compound  space group  system  lab value  method  remark  result
ZnSiAsBi  R3m  -  -  DFT-PBEsol  -  a-axis length 4.163 Å; cell parameter along the c axis 20.48 Å; calculated density 6.114 g/cm³; average nearest-neighbor distance ⟨dNN⟩ 2.454 Å; closest atom–atom distance 2.343 Å
Li2GeO3  Cmc21  (110) surface plane, 14.3 Å thick layer  -  RPBE  -  ionization energy 5.55 eV
rutile TiO2  -  (110) surface plane, 6.5 Å thick layer  TiO2 (rutile, P42/mnm): mean surface energy = 2.2 J/m² (anhydrous surface)  PBE+U  doubtful: it includes the strain energy of another functional's geometry  E_surf 0.54 J/m²
3R-NbS2  -  freestanding sheet, 1-layer  -  DFT (LDA)  -  near-Fermi-level density of states (DOS, window half-width ≈ 0.2 eV) 0.910 states/eV per atom